Relaxed structures from a DFT study of these cases:
- C on N's site with added H near the interface of pseudomorphic Al0.25Ga0.75N on GaN(0001)
- C on N's site near the interface of pseudomorphic Al0.25Ga0.75N on GaN(0001)

They can include metastable forms and reference structures, such as a clean host or a free molecule. Learned potentials proposed many of the starting structures, and made any amorphous part.

A periodic cell (Al20CGa140HN159, charge +3, net moment 1 μB), relaxed in r2SCAN:
321
Lattice="12.7344 0 0 0 11.0283 0 0 0 25.7721" pbc="T T T"
N 3.184 1.835 0.661
N 6.364 1.838 0.709
N 9.546 1.835 0.659
N 12.732 1.835 0.707
N 1.588 4.592 0.707
N 4.775 4.593 0.708
N 7.953 4.593 0.707
N 11.14 4.592 0.707
N 12.733 7.35 0.661
N 3.182 7.352 0.708
N 6.365 7.35 0.665
N 9.547 7.352 0.707
N 1.591 10.102 0.706
N 4.771 10.106 0.709
N 7.958 10.106 0.709
N 11.138 10.102 0.705
Ga 1.599 0.915 1.319
Ga 4.77 0.919 1.328
Ga 7.962 0.919 1.328
Ga 11.131 0.915 1.318
Ga 3.184 3.667 1.323
Ga 6.365 3.673 1.34
Ga 9.546 3.666 1.321
Ga 12.732 3.673 1.332
Ga 1.585 6.435 1.325
Ga 4.78 6.434 1.329
Ga 7.952 6.434 1.328
Ga 11.146 6.436 1.324
Ga 3.183 9.187 1.34
Ga 6.366 9.182 1.329
Ga 9.549 9.187 1.339
Ga 12.733 9.18 1.328
N 1.597 0.91 3.276
N 4.769 0.917 3.288
N 7.954 0.917 3.287
N 11.127 0.91 3.275
N 3.182 3.669 3.283
N 6.361 3.674 3.295
N 9.539 3.669 3.278
N 12.728 3.669 3.289
N 1.586 6.434 3.284
N 4.773 6.431 3.289
N 7.952 6.432 3.288
N 11.139 6.436 3.282
N 3.181 9.185 3.295
N 6.362 9.186 3.288
N 9.544 9.186 3.294
N 12.73 9.183 3.289
Ga 3.178 1.834 3.924
Ga 6.36 1.835 3.924
Ga 9.542 1.835 3.923
Ga 12.726 1.815 3.884
Ga 1.59 4.595 3.906
Ga 4.768 4.594 3.924
Ga 7.951 4.594 3.923
Ga 11.125 4.596 3.901
Ga 3.178 7.348 3.925
Ga 9.543 7.349 3.924
Ga 12.728 7.347 3.93
Ga 6.36 7.35 3.928
Ga 1.586 10.103 3.923
Ga 4.77 10.107 3.925
Ga 7.951 10.107 3.924
Ga 11.136 10.103 3.922
N 12.731 1.783 5.832
N 3.181 1.835 5.881
N 6.364 1.836 5.88
N 9.548 1.836 5.88
N 1.592 4.584 5.86
N 4.771 4.594 5.881
N 7.953 4.595 5.879
N 11.129 4.588 5.851
N -0.001 7.338 5.89
N 3.183 7.346 5.883
N 9.547 7.347 5.881
N 6.365 7.351 5.883
N 1.591 10.098 5.88
N 4.774 10.107 5.881
N 7.956 10.107 5.88
N 11.139 10.097 5.879
Ga 12.722 3.608 6.409
Ga 1.594 0.906 6.511
Ga 4.775 0.916 6.519
Ga 7.956 0.917 6.519
Ga 11.136 0.905 6.511
Ga 3.18 3.672 6.519
Ga 6.364 3.673 6.518
Ga 9.546 3.675 6.515
Ga 1.599 6.421 6.523
Ga 4.776 6.431 6.523
Ga 7.956 6.431 6.521
Ga 11.135 6.422 6.519
Ga -0.001 9.181 6.521
Ga 3.185 9.186 6.521
Ga 6.366 9.19 6.52
Ga 9.548 9.186 6.52
H 0.055 4.796 8.053
C 12.73 3.771 8.44
N 1.587 0.932 8.466
N 4.776 0.922 8.472
N 7.955 0.922 8.472
N 11.146 0.936 8.467
N 3.219 3.674 8.475
N 6.364 3.677 8.473
N 9.508 3.677 8.472
N 1.61 6.435 8.488
N 4.777 6.441 8.477
N 7.956 6.442 8.476
N 11.127 6.436 8.483
N 3.183 9.205 8.476
N 6.366 9.197 8.473
N 9.55 9.204 8.475
N 12.733 9.191 8.475
Ga 3.187 1.838 9.117
Ga 6.363 1.841 9.12
Ga 9.541 1.84 9.115
Ga 0.001 1.863 9.103
Ga 4.79 4.608 9.126
Ga 7.933 4.609 9.124
Ga -0.001 7.355 9.125
Ga 3.188 7.372 9.123
Ga 6.363 7.364 9.119
Ga 9.539 7.371 9.122
Ga 1.585 10.119 9.117
Ga 4.775 10.117 9.119
Ga 7.952 10.117 9.119
Ga 11.145 10.121 9.116
Ga 1.69 4.603 9.201
Ga 11.039 4.605 9.182
N 3.186 1.847 11.066
N 6.368 1.843 11.07
N 9.55 1.847 11.064
N 0.001 1.859 11.055
N 1.618 4.613 11.123
N 4.778 4.605 11.075
N 7.959 4.605 11.074
N 11.12 4.612 11.111
N 0.002 7.359 11.072
N 3.188 7.363 11.074
N 6.369 7.36 11.066
N 9.55 7.362 11.072
N 1.59 10.123 11.068
N 4.78 10.118 11.07
N 7.957 10.118 11.069
N 11.147 10.123 11.067
Ga 1.593 0.932 11.713
Ga 4.777 0.924 11.719
Ga 7.961 0.925 11.718
Ga 11.145 0.933 11.712
Ga 0.002 3.691 11.711
Ga 3.204 3.673 11.744
Ga 6.369 3.68 11.712
Ga 9.536 3.674 11.739
Ga 4.78 6.443 11.722
Ga 7.959 6.443 11.721
Ga 1.598 6.456 11.737
Ga 11.143 6.455 11.733
Ga 0.002 9.2 11.717
Ga 3.186 9.203 11.707
Ga 6.369 9.196 11.718
Ga 9.553 9.204 11.706
N 3.185 9.199 13.649
N 9.553 9.198 13.648
N 1.622 0.946 13.667
N 4.746 0.943 13.671
N 7.991 0.942 13.67
N 11.114 0.946 13.666
N 3.19 3.644 13.687
N 9.548 3.645 13.684
N 0.001 3.684 13.651
N 6.369 3.682 13.652
N 1.563 6.462 13.684
N 4.807 6.457 13.674
N 7.93 6.457 13.673
N 11.174 6.461 13.681
N 0.001 9.163 13.671
N 6.368 9.161 13.671
Ga 0 1.846 14.295
Al 3.184 1.84 14.285
Ga 6.367 1.843 14.296
Al 9.551 1.841 14.284
Ga 1.593 4.603 14.297
Ga 4.779 4.603 14.302
Ga 7.956 4.603 14.301
Ga 11.142 4.603 14.297
Al 0.001 7.363 14.288
Ga 3.187 7.362 14.299
Al 6.367 7.359 14.282
Ga 9.549 7.362 14.298
Ga 1.592 10.118 14.293
Ga 4.776 10.115 14.294
Ga 7.959 10.115 14.294
Ga 11.144 10.118 14.292
N 3.185 1.84 16.175
N 9.552 1.841 16.174
N 0.001 1.877 16.246
N 6.369 1.877 16.247
N 1.563 4.581 16.248
N 11.174 4.582 16.248
N 0.001 7.357 16.177
N 3.186 7.392 16.25
N 6.369 7.356 16.173
N 9.552 7.392 16.248
N 1.624 10.096 16.245
N 4.746 10.095 16.246
N 7.991 10.095 16.245
N 11.113 10.096 16.245
N 4.808 4.582 16.251
N 7.929 4.582 16.25
Al 0.001 3.68 16.849
Al 3.185 9.195 16.848
Al 9.552 9.195 16.848
Ga 1.598 0.926 16.853
Ga 4.771 0.925 16.853
Ga 7.966 0.925 16.853
Ga 11.138 0.926 16.853
Ga 3.185 3.672 16.853
Al 6.368 3.679 16.851
Ga 9.552 3.672 16.853
Ga 1.587 6.441 16.853
Ga 4.783 6.441 16.855
Ga 7.954 6.441 16.854
Ga 11.15 6.441 16.854
Ga 0.001 9.189 16.853
Ga 6.369 9.187 16.852
N 0 3.678 18.74
N 6.367 3.678 18.741
N 3.183 9.193 18.74
N 9.551 9.193 18.739
N 1.624 0.94 18.808
N 4.743 0.94 18.808
N 7.991 0.94 18.808
N 11.11 0.94 18.808
N 3.184 3.64 18.808
N 9.551 3.64 18.808
N 1.56 6.454 18.808
N 4.808 6.454 18.809
N 7.926 6.454 18.809
N 11.175 6.454 18.808
N 0 9.155 18.808
N 6.367 9.154 18.808
Ga -0.001 1.846 19.41
Al 3.183 1.839 19.409
Ga 6.367 1.845 19.41
Al 9.55 1.839 19.409
Ga 1.586 4.594 19.409
Ga 4.78 4.594 19.41
Ga 7.953 4.594 19.41
Ga 11.147 4.594 19.41
Al -0.001 7.354 19.408
Ga 3.183 7.361 19.41
Al 6.366 7.354 19.409
Ga 9.55 7.361 19.41
Ga 1.597 10.108 19.41
Ga 4.769 10.108 19.41
Ga 7.964 10.107 19.41
Ga 11.136 10.108 19.409
N 3.183 1.838 21.3
N 9.55 1.838 21.3
N 0 7.352 21.3
N 6.367 7.353 21.301
N -0.001 1.875 21.369
N 6.367 1.875 21.369
N 1.559 4.576 21.369
N 4.807 4.577 21.369
N 7.926 4.577 21.369
N 11.174 4.577 21.369
N 3.183 7.39 21.369
N 9.55 7.39 21.369
N 1.624 10.091 21.369
N 4.743 10.09 21.369
N 7.991 10.091 21.369
N 11.109 10.09 21.369
Ga 1.597 0.922 21.966
Ga 4.769 0.922 21.966
Ga 7.964 0.922 21.966
Ga 11.136 0.922 21.966
Al -0.001 3.676 21.967
Ga 3.183 3.669 21.966
Al 6.366 3.676 21.968
Ga 9.55 3.669 21.966
Ga 1.586 6.437 21.966
Ga 4.781 6.437 21.967
Ga 7.953 6.437 21.967
Ga 11.148 6.437 21.966
Ga 0 9.183 21.965
Al 3.183 9.19 21.968
Ga 6.367 9.183 21.967
Al 9.55 9.19 21.967
N 1.623 0.937 23.927
N 4.739 0.937 23.927
N 7.989 0.937 23.927
N 11.105 0.937 23.927
N 3.181 3.636 23.927
N 9.547 3.636 23.927
N 6.364 3.675 23.865
N 12.731 3.675 23.865
N 1.555 6.452 23.927
N 4.807 6.452 23.928
N 7.921 6.452 23.927
N 11.173 6.452 23.927
N 6.364 9.15 23.928
N 12.731 9.149 23.925
N 3.181 9.189 23.865
N 9.547 9.189 23.864
Al 3.18 1.836 24.529
Ga 6.363 1.84 24.522
Al 9.546 1.836 24.528
Ga 12.73 1.84 24.52
Ga 1.585 4.592 24.52
Ga 4.775 4.592 24.521
Ga 7.951 4.592 24.521
Ga 11.141 4.592 24.52
Ga 3.18 7.355 24.522
Al 6.363 7.351 24.532
Ga 9.546 7.355 24.521
Al 12.731 7.351 24.529
Ga 1.591 10.104 24.52
Ga 4.769 10.106 24.523
Ga 7.958 10.106 24.522
Ga 11.135 10.104 24.52

A periodic cell (Al20CGa140HN159, charge +4), relaxed in r2SCAN:
321
Lattice="12.7344 0 0 0 11.0283 0 0 0 25.7721" pbc="T T T"
N 3.18 1.84 0.665
N 6.362 1.842 0.712
N 9.544 1.838 0.662
N 12.73 1.84 0.71
N 1.586 4.596 0.711
N 4.772 4.597 0.711
N 7.949 4.597 0.708
N 11.137 4.597 0.71
N 3.18 7.357 0.711
N 6.362 7.354 0.667
N 9.544 7.357 0.709
N 12.731 7.355 0.664
N 1.589 10.109 0.71
N 4.769 10.111 0.712
N 7.955 10.11 0.711
N 11.136 10.108 0.709
Ga 1.596 0.922 1.327
Ga 4.766 0.924 1.334
Ga 7.959 0.923 1.332
Ga 11.131 0.921 1.324
Ga 3.181 3.67 1.328
Ga 6.362 3.677 1.343
Ga 9.542 3.669 1.321
Ga 12.73 3.677 1.335
Ga 1.584 6.439 1.327
Ga 4.777 6.438 1.333
Ga 7.949 6.438 1.33
Ga 11.143 6.442 1.322
Ga 3.181 9.192 1.344
Ga 6.363 9.186 1.333
Ga 9.546 9.192 1.342
Ga 12.731 9.186 1.331
N 1.591 0.92 3.286
N 4.765 0.923 3.293
N 7.952 0.921 3.291
N 11.128 0.917 3.282
N 3.178 3.675 3.287
N 6.358 3.677 3.297
N 9.534 3.671 3.279
N 12.724 3.679 3.293
N 1.585 6.44 3.286
N 4.771 6.436 3.292
N 7.95 6.435 3.289
N 11.137 6.445 3.28
N 3.179 9.192 3.299
N 6.36 9.19 3.292
N 9.543 9.192 3.296
N 12.729 9.191 3.29
Ga 3.173 1.841 3.935
Ga 6.356 1.839 3.929
Ga 9.54 1.838 3.927
Ga 12.723 1.828 3.905
Ga 1.589 4.601 3.91
Ga 4.765 4.598 3.929
Ga 7.947 4.597 3.925
Ga 11.117 4.604 3.889
Ga 3.177 7.354 3.929
Ga 6.359 7.355 3.932
Ga 9.539 7.355 3.925
Ga 12.727 7.355 3.929
Ga 1.583 10.111 3.928
Ga 4.769 10.114 3.93
Ga 7.948 10.112 3.928
Ga 11.133 10.11 3.926
N 11.095 4.619 5.84
N 3.172 1.846 5.894
N 6.361 1.839 5.885
N 9.546 1.837 5.883
N 12.72 1.832 5.856
N 1.582 4.603 5.865
N 4.769 4.599 5.885
N 7.948 4.596 5.881
N 3.182 7.354 5.885
N 6.365 7.355 5.886
N 9.544 7.355 5.88
N 12.733 7.352 5.884
N 1.588 10.11 5.884
N 4.773 10.115 5.885
N 7.955 10.111 5.884
N 11.139 10.106 5.882
Ga 12.675 3.697 6.409
Ga 1.579 0.918 6.524
Ga 4.769 0.923 6.528
Ga 7.953 0.918 6.524
Ga 11.138 0.914 6.521
Ga 3.179 3.688 6.528
Ga 6.362 3.676 6.525
Ga 9.536 3.675 6.516
Ga 1.593 6.434 6.526
Ga 4.776 6.436 6.527
Ga 7.957 6.433 6.523
Ga 11.136 6.441 6.516
Ga 3.185 9.193 6.524
Ga 6.365 9.193 6.526
Ga 9.546 9.19 6.523
Ga 12.732 9.19 6.524
H 0.982 3.154 8.047
N 1.58 0.91 8.487
N 4.769 0.929 8.48
N 7.952 0.917 8.476
N 11.114 0.878 8.477
C 0.083 3.632 8.455
N 3.195 3.697 8.491
N 6.379 3.677 8.478
N 9.565 3.672 8.47
N 4.784 6.438 8.479
N 7.962 6.427 8.475
N 11.152 6.425 8.47
N 1.616 6.477 8.48
N 3.193 9.203 8.478
N 6.366 9.193 8.478
N 9.542 9.173 8.477
N 12.733 9.189 8.478
Ga 3.176 1.846 9.128
Ga 6.363 1.84 9.121
Ga 9.541 1.831 9.117
Ga 4.792 4.599 9.124
Ga 7.969 4.592 9.119
Ga 11.162 4.584 9.102
Ga 9.55 7.337 9.12
Ga 0.003 7.355 9.12
Ga 3.206 7.374 9.127
Ga 6.374 7.355 9.12
Ga 1.594 10.099 9.124
Ga 4.78 10.121 9.123
Ga 7.955 10.107 9.121
Ga 11.127 10.079 9.125
Ga 12.679 1.751 9.18
Ga 1.64 4.684 9.196
N 3.185 1.843 11.076
N 6.37 1.838 11.073
N 9.554 1.836 11.067
N 12.731 1.816 11.113
N 1.618 4.615 11.126
N 4.786 4.6 11.077
N 7.973 4.595 11.07
N 11.159 4.589 11.057
N 9.558 7.344 11.071
N 0.008 7.353 11.069
N 3.195 7.358 11.078
N 6.375 7.354 11.068
N 1.594 10.109 11.076
N 4.783 10.116 11.074
N 7.961 10.111 11.073
N 11.144 10.104 11.076
Ga 1.607 0.913 11.733
Ga 4.781 0.923 11.722
Ga 7.962 0.919 11.719
Ga 11.129 0.908 11.738
Ga 0.015 3.674 11.71
Ga 3.206 3.676 11.737
Ga 6.38 3.677 11.709
Ga 9.563 3.674 11.713
Ga 4.788 6.437 11.723
Ga 7.964 6.432 11.719
Ga 11.154 6.429 11.715
Ga 1.603 6.456 11.745
Ga 0.003 9.189 11.723
Ga 3.195 9.195 11.713
Ga 6.372 9.19 11.72
Ga 9.551 9.183 11.709
N 1.625 0.939 13.683
N 4.746 0.941 13.676
N 7.99 0.94 13.673
N 11.109 0.937 13.686
N 3.19 3.644 13.686
N 9.556 3.644 13.669
N 0.004 3.679 13.653
N 6.371 3.68 13.652
N 1.565 6.461 13.69
N 4.808 6.455 13.677
N 7.93 6.453 13.672
N 11.176 6.451 13.67
N 0 9.159 13.676
N 3.185 9.196 13.655
N 6.368 9.159 13.674
N 9.551 9.191 13.652
Ga -0.001 1.84 14.298
Al 3.187 1.841 14.289
Ga 6.367 1.842 14.296
Al 9.547 1.842 14.284
Ga 1.595 4.6 14.298
Ga 4.781 4.6 14.3
Ga 7.962 4.598 14.293
Ga 11.144 4.597 14.296
Ga 3.188 7.359 14.303
Al 6.369 7.356 14.282
Ga 9.551 7.352 14.294
Al 12.732 7.356 14.287
Ga 1.591 10.11 14.3
Ga 4.777 10.114 14.297
Ga 7.958 10.112 14.295
Ga 11.14 10.108 14.3
N 3.183 1.842 16.18
N 9.549 1.843 16.176
N 6.367 1.878 16.249
N 7.929 4.581 16.247
N 11.172 4.582 16.248
N 6.367 7.357 16.175
N 9.551 7.391 16.247
N 12.732 7.357 16.178
N 4.745 10.096 16.25
N 7.989 10.096 16.248
N -0.001 1.877 16.25
N 1.561 4.582 16.251
N 4.807 4.583 16.252
N 3.185 7.393 16.254
N 1.621 10.096 16.252
N 11.111 10.095 16.252
Al -0.001 3.68 16.85
Al 6.367 3.68 16.849
Al 9.548 9.193 16.849
Ga 1.597 0.926 16.856
Ga 4.77 0.926 16.855
Ga 7.963 0.926 16.854
Ga 11.134 0.927 16.854
Ga 3.184 3.674 16.855
Ga 9.55 3.674 16.854
Ga 1.585 6.441 16.854
Ga 4.782 6.441 16.856
Ga 7.952 6.44 16.852
Ga 11.146 6.44 16.855
Al 3.183 9.195 16.852
Ga 6.367 9.187 16.853
Ga 12.733 9.187 16.856
N 6.364 3.681 18.742
N 12.73 3.681 18.743
N 3.18 9.196 18.744
N 9.546 9.194 18.742
N 1.62 0.942 18.812
N 4.739 0.942 18.811
N 7.987 0.942 18.81
N 11.106 0.943 18.81
N 3.18 3.644 18.811
N 9.547 3.643 18.81
N 1.556 6.457 18.811
N 4.804 6.457 18.811
N 7.923 6.456 18.809
N 11.171 6.456 18.811
N 6.363 9.157 18.81
N 12.73 9.158 18.812
Al 3.179 1.843 19.41
Ga 6.362 1.849 19.411
Al 9.545 1.843 19.41
Ga 12.729 1.849 19.412
Ga 1.582 4.597 19.411
Ga 4.776 4.597 19.411
Ga 7.949 4.597 19.411
Ga 11.143 4.596 19.412
Ga 3.179 7.363 19.412
Al 6.362 7.357 19.41
Ga 9.545 7.363 19.411
Al 12.729 7.356 19.41
Ga 1.592 10.111 19.412
Ga 4.766 10.111 19.412
Ga 7.959 10.111 19.411
Ga 11.132 10.111 19.411
N 3.179 1.842 21.304
N 9.546 1.842 21.303
N 6.363 7.356 21.303
N 12.73 7.356 21.304
N 6.363 1.879 21.371
N 12.73 1.879 21.372
N 1.555 4.58 21.372
N 4.803 4.581 21.372
N 7.922 4.58 21.371
N 11.17 4.581 21.372
N 3.18 7.393 21.372
N 9.546 7.393 21.371
N 1.619 10.095 21.372
N 4.739 10.095 21.372
N 7.986 10.095 21.371
N 11.106 10.095 21.371
Ga 1.593 0.926 21.969
Ga 4.765 0.926 21.968
Ga 7.959 0.926 21.968
Ga 11.132 0.926 21.968
Ga 3.179 3.673 21.968
Al 6.362 3.68 21.969
Ga 9.546 3.673 21.968
Al 12.73 3.68 21.969
Ga 1.582 6.44 21.968
Ga 4.777 6.44 21.968
Ga 7.948 6.44 21.968
Ga 11.143 6.44 21.968
Al 3.179 9.194 21.97
Ga 6.363 9.188 21.969
Al 9.545 9.194 21.968
Ga 12.73 9.188 21.968
N 1.619 0.942 23.93
N 4.735 0.942 23.93
N 7.984 0.942 23.929
N 11.102 0.942 23.929
N 3.177 3.641 23.93
N 9.543 3.641 23.929
N 6.359 3.679 23.867
N 12.727 3.68 23.868
N 1.552 6.456 23.93
N 4.802 6.456 23.93
N 7.917 6.457 23.929
N 11.169 6.457 23.93
N 3.177 9.194 23.868
N 6.36 9.155 23.93
N 9.543 9.194 23.867
N 12.728 9.155 23.929
Al 3.176 1.841 24.532
Ga 6.358 1.845 24.525
Al 9.541 1.841 24.53
Ga 12.726 1.845 24.523
Ga 1.581 4.597 24.523
Ga 4.77 4.597 24.524
Ga 7.946 4.598 24.522
Ga 11.137 4.597 24.522
Ga 3.176 7.36 24.524
Al 6.358 7.356 24.534
Ga 9.541 7.36 24.522
Al 12.726 7.356 24.531
Ga 1.587 10.111 24.524
Ga 4.764 10.112 24.525
Ga 7.953 10.111 24.525
Ga 11.131 10.11 24.522

A periodic cell (Al20CGa140HN159, charge +4), relaxed in r2SCAN:
321
Lattice="12.7344 0 0 0 11.0283 0 0 0 25.7721" pbc="T T T"
N -0.001 1.839 0.714
N 3.185 1.838 0.663
N 6.368 1.839 0.707
N 9.548 1.834 0.66
N 1.593 4.596 0.714
N 4.78 4.596 0.706
N 7.958 4.594 0.706
N 11.145 4.592 0.713
N 0.002 7.352 0.664
N 3.188 7.358 0.707
N 6.371 7.353 0.663
N 9.553 7.351 0.708
N 1.594 10.108 0.708
N 4.776 10.11 0.708
N 7.962 10.107 0.708
N 11.141 10.103 0.708
Ga 1.601 0.921 1.325
Ga 4.772 0.923 1.327
Ga 7.963 0.919 1.327
Ga 11.132 0.917 1.319
Ga 0.004 3.675 1.336
Ga 3.192 3.669 1.321
Ga 6.37 3.674 1.333
Ga 9.548 3.664 1.318
Ga 1.592 6.443 1.321
Ga 4.785 6.438 1.325
Ga 7.956 6.435 1.325
Ga 11.151 6.436 1.325
Ga 0.003 9.183 1.327
Ga 3.187 9.194 1.337
Ga 6.369 9.184 1.327
Ga 9.55 9.186 1.337
N 1.594 0.922 3.288
N 4.771 0.927 3.288
N 7.955 0.916 3.289
N 11.127 0.91 3.279
N 0.003 3.676 3.308
N 3.192 3.678 3.283
N 6.368 3.674 3.287
N 9.542 3.665 3.278
N 1.599 6.445 3.283
N 4.783 6.44 3.285
N 7.959 6.434 3.286
N 11.148 6.433 3.288
N 0.003 9.187 3.289
N 3.186 9.202 3.292
N 6.366 9.191 3.287
N 9.546 9.182 3.293
Ga 3.181 1.843 3.923
Ga 6.364 1.839 3.921
Ga 9.542 1.831 3.922
Ga 12.721 1.821 3.891
Ga 1.601 4.604 3.877
Ga 4.785 4.603 3.913
Ga 7.954 4.596 3.909
Ga 11.126 4.591 3.892
Ga 9.55 7.345 3.922
Ga 0.004 7.35 3.923
Ga 3.196 7.366 3.914
Ga 6.371 7.357 3.924
Ga 1.591 10.112 3.924
Ga 4.779 10.118 3.92
Ga 7.956 10.107 3.922
Ga 11.138 10.098 3.911
N 12.69 1.755 5.842
N 11.067 4.59 5.845
N 1.828 4.738 5.826
N 3.178 1.849 5.886
N 6.367 1.844 5.882
N 9.542 1.829 5.888
N 4.826 4.617 5.871
N 7.939 4.606 5.869
N 0.011 7.341 5.886
N 9.56 7.331 5.883
N 3.233 7.409 5.872
N 6.383 7.364 5.882
N 1.591 10.117 5.886
N 4.791 10.131 5.878
N 7.963 10.104 5.882
N 11.131 10.061 5.872
Ga 11.091 0.83 6.525
Ga 1.588 0.925 6.528
Ga 4.78 0.926 6.522
Ga 7.945 0.907 6.523
Ga 3.298 3.669 6.533
Ga 6.378 3.676 6.524
Ga 9.467 3.67 6.524
H 1.122 4.357 6.45
Ga 7.96 6.435 6.522
Ga 11.152 6.421 6.528
Ga 4.798 6.45 6.52
Ga 1.654 6.551 6.534
Ga 0.002 9.186 6.522
Ga 3.205 9.23 6.522
Ga 6.37 9.197 6.521
Ga 9.538 9.162 6.522
Ga 12.292 3.406 6.64
N 1.584 0.919 8.48
N 4.768 0.928 8.477
N 7.947 0.913 8.478
N 11.12 0.883 8.479
N 3.209 3.684 8.475
N 6.364 3.676 8.479
N 9.523 3.672 8.479
C 12.731 3.669 8.471
N 4.782 6.443 8.475
N 7.955 6.428 8.477
N 11.139 6.427 8.48
N 1.616 6.466 8.475
N 3.188 9.209 8.479
N 6.363 9.195 8.477
N 9.541 9.174 8.478
N 12.73 9.185 8.477
Ga 3.174 1.847 9.124
Ga 6.358 1.839 9.126
Ga 9.535 1.827 9.125
Ga 1.592 4.608 9.107
Ga 4.78 4.611 9.133
Ga 7.939 4.6 9.137
Ga 0.002 7.345 9.124
Ga 9.536 7.345 9.131
Ga 3.198 7.37 9.132
Ga 6.366 7.361 9.123
Ga 1.584 10.102 9.127
Ga 4.776 10.123 9.127
Ga 7.949 10.107 9.125
Ga 11.13 10.082 9.133
Ga 12.705 1.803 9.16
Ga 11.102 4.596 9.165
N 3.179 1.841 11.07
N 6.364 1.837 11.075
N 9.546 1.835 11.072
N 12.725 1.818 11.1
N 1.601 4.604 11.072
N 4.776 4.602 11.078
N 7.957 4.596 11.081
N 11.122 4.599 11.1
N 9.549 7.346 11.076
N 0 7.35 11.07
N 3.189 7.356 11.077
N 6.37 7.354 11.07
N 1.588 10.11 11.074
N 4.778 10.115 11.076
N 7.956 10.109 11.075
N 11.141 10.103 11.079
Ga 1.599 0.916 11.731
Ga 4.772 0.923 11.723
Ga 7.955 0.917 11.725
Ga 11.13 0.911 11.736
Ga 0.007 3.677 11.705
Ga 3.184 3.679 11.723
Ga 6.364 3.673 11.717
Ga 9.54 3.665 11.737
Ga 1.597 6.436 11.723
Ga 4.781 6.437 11.727
Ga 7.956 6.433 11.729
Ga 11.146 6.441 11.734
Ga 0.001 9.187 11.726
Ga 3.188 9.194 11.714
Ga 6.367 9.19 11.724
Ga 9.546 9.188 11.716
N 0 3.676 13.649
N 1.622 0.936 13.68
N 4.742 0.938 13.676
N 7.986 0.935 13.677
N 11.106 0.934 13.684
N 3.183 3.642 13.676
N 9.546 3.637 13.684
N 6.365 3.676 13.656
N 7.927 6.45 13.679
N 1.561 6.453 13.676
N 4.805 6.452 13.678
N 11.172 6.452 13.681
N 3.182 9.192 13.654
N 6.365 9.155 13.676
N 9.548 9.188 13.656
N 12.733 9.155 13.677
Al 3.182 1.84 14.287
Ga 6.363 1.837 14.3
Al 9.544 1.834 14.292
Ga 12.73 1.838 14.297
Ga 1.59 4.596 14.297
Ga 4.772 4.596 14.3
Ga 7.954 4.595 14.303
Ga 11.14 4.593 14.298
Al 0 7.352 14.288
Ga 3.182 7.353 14.299
Al 6.365 7.353 14.287
Ga 9.547 7.351 14.302
Ga 1.589 10.108 14.301
Ga 4.773 10.111 14.299
Ga 7.955 10.108 14.3
Ga 11.14 10.105 14.302
N 3.182 1.838 16.178
N 9.549 1.837 16.182
N 12.733 1.873 16.249
N 1.56 4.577 16.249
N 11.172 4.577 16.25
N 0 7.352 16.179
N 6.367 7.352 16.178
N 6.366 1.872 16.251
N 4.804 4.578 16.251
N 7.927 4.577 16.253
N 3.183 7.388 16.25
N 9.55 7.386 16.253
N 1.621 10.092 16.251
N 4.744 10.092 16.25
N 7.988 10.091 16.251
N 11.111 10.09 16.253
Ga 1.596 0.923 16.855
Ga 4.768 0.922 16.855
Ga 7.962 0.921 16.857
Ga 11.136 0.921 16.856
Al -0.001 3.675 16.851
Ga 3.182 3.669 16.855
Al 6.365 3.675 16.852
Ga 9.55 3.668 16.856
Ga 1.586 6.436 16.855
Ga 4.78 6.436 16.855
Ga 7.951 6.436 16.857
Ga 11.148 6.435 16.856
Ga -0.001 9.182 16.857
Al 3.183 9.19 16.851
Ga 6.366 9.183 16.855
Al 9.549 9.189 16.852
N -0.001 3.676 18.743
N 6.365 3.676 18.744
N 3.182 9.19 18.743
N 9.549 9.189 18.744
N 1.622 0.938 18.811
N 4.741 0.937 18.811
N 7.989 0.937 18.812
N 11.109 0.937 18.812
N 3.182 3.638 18.811
N 9.55 3.638 18.812
N 1.559 6.451 18.811
N 4.806 6.452 18.811
N 7.926 6.451 18.812
N 11.174 6.451 18.811
N -0.001 9.152 18.812
N 6.366 9.152 18.811
Al 3.181 1.837 19.41
Ga 6.365 1.843 19.412
Al 9.549 1.837 19.411
Ga 12.733 1.844 19.413
Ga 1.585 4.591 19.412
Ga 4.778 4.592 19.412
Ga 7.952 4.591 19.412
Ga 11.146 4.591 19.413
Ga 3.182 7.358 19.412
Al 6.365 7.351 19.41
Ga 9.549 7.357 19.412
Al 12.733 7.351 19.411
Ga 1.595 10.106 19.412
Ga 4.768 10.106 19.411
Ga 7.962 10.105 19.412
Ga 11.136 10.105 19.412
N 3.183 1.837 21.303
N 9.551 1.837 21.304
N 0 7.351 21.304
N 6.367 7.351 21.303
N 0 1.874 21.372
N 6.367 1.874 21.371
N 1.559 4.576 21.372
N 4.807 4.576 21.371
N 7.927 4.575 21.371
N 11.175 4.576 21.372
N 3.184 7.389 21.371
N 9.552 7.388 21.372
N 1.624 10.091 21.371
N 4.743 10.09 21.371
N 7.991 10.089 21.371
N 11.11 10.089 21.372
Ga 1.597 0.921 21.969
Ga 4.769 0.921 21.967
Ga 7.964 0.92 21.967
Ga 11.137 0.921 21.969
Al 0 3.675 21.971
Ga 3.184 3.668 21.968
Al 6.367 3.674 21.968
Ga 9.551 3.668 21.968
Ga 1.587 6.435 21.969
Ga 4.781 6.435 21.968
Ga 7.953 6.435 21.967
Ga 11.149 6.435 21.969
Ga 0 9.182 21.968
Al 3.184 9.189 21.968
Ga 6.367 9.182 21.968
Al 9.55 9.188 21.969
N 1.624 0.939 23.93
N 4.74 0.938 23.928
N 7.991 0.937 23.927
N 11.108 0.937 23.93
N 3.183 3.637 23.929
N 9.55 3.636 23.929
N 0 3.676 23.869
N 6.366 3.675 23.865
N 1.558 6.452 23.93
N 4.809 6.453 23.928
N 7.925 6.452 23.928
N 11.176 6.451 23.93
N -0.001 9.15 23.928
N 3.183 9.191 23.866
N 6.366 9.151 23.928
N 9.549 9.189 23.866
Al 3.182 1.837 24.531
Ga 6.365 1.84 24.521
Al 9.547 1.836 24.529
Ga 12.732 1.841 24.524
Ga 1.588 4.593 24.524
Ga 4.778 4.594 24.52
Ga 7.954 4.593 24.52
Ga 11.145 4.592 24.524
Al -0.001 7.352 24.531
Ga 3.184 7.357 24.521
Al 6.366 7.352 24.531
Ga 9.549 7.354 24.522
Ga 1.593 10.107 24.522
Ga 4.771 10.108 24.522
Ga 7.96 10.106 24.522
Ga 11.137 10.105 24.522
